Computed values

HSE06 ΔSCF on r2SCAN+rVV10 geometries gives a surface In atom (bonded to 3 P, and to C of the adsorbate; level with the adsorbate-free surface's top heavy atom) beside the adsorbed product of the step ZnEt2 → ZnEt* + Et* on clean InP(110) (surface coverage 0.68 nm⁻²) (remark: its lab check passed, but had no case like this; its calibration, in a metal, may not carry over; the product may have lower forms) a binding energy Eb of the indium 3d5/2 level with respect to the vacuum level of the surface without adsorbates (calibrated to one measured line) of 448.85 eV. PBEsol ΔSCF on r2SCAN+rVV10 geometries predicts that a surface In atom (bonded to 4 O, and to O of the adsorbate; 0.9 Å below the adsorbate-free surface's top heavy atom) beside adsorbed atomic O on bare bixbyite In2O3(111) (coverage 0.56 per nm²) (remark: its calibration, in a metal, may not carry over; a bond of the surface opens) has a binding energy Eb of the indium 3d5/2 level with respect to the vacuum level of the surface without adsorbates (calibrated to one measured line) of 449.07 eV.